{"formula": "Bi3SbTe6", "case": "sheet", "xc": "PBEsol", "EA [eV]": 4.4}
{"formula": "BiSbGa2Te6", "case": "sheet, +3% biaxial strain in its plane", "xc": "LDA", "remark": "doubtful", "EA [eV]": 4.8}
{"formula": "In5GaTe2Se4", "case": "sheet, in-plane εxx = εyy = -1.5%", "xc": "PBEsol", "remark": "doubtful", "EA [eV]": 4.3}
{"formula": "ordered SnS0.5Se0.5", "case": "sheet", "xc": "PBEsol", "EA [eV]": 3.3}
{"formula": "Bi2GaSbTe6", "case": "sheet", "xc": "PBE", "EA [eV]": 4.7}
{"formula": "W2S3Se", "case": "sheet, +1.5% biaxial strain in its plane", "xc": "HSE06", "remark": "doubtful", "EA [eV]": 3.6}
{"formula": "AlBP2", "case": "sheet", "xc": "PBEsol+SOC", "EA [eV]": 3.7}
{"formula": "Ga2TeSe", "case": "sheet, +1% biaxial strain in its plane", "xc": "LDA", "remark": "doubtful", "EA [eV]": 4.6}
{"formula": "In5GaSe6", "case": "sheet", "xc": "PBEsol", "remark": "doubtful", "EA [eV]": 4.3}
{"formula": "CdPb5O6", "case": "sheet, +0.5% uniaxial strain in its plane, at right angles to a shortest lattice vector", "xc": "revPBE", "EA [eV]": 1.8}
{"formula": "Sn2AsPCl2", "case": "sheet", "xc": "r2SCAN", "remark": "doubtful", "EA [eV]": 4.1}
{"formula": "ordered InSe0.75S0.25", "case": "sheet", "xc": "SCAN", "remark": "doubtful", "EA [eV]": 4.3}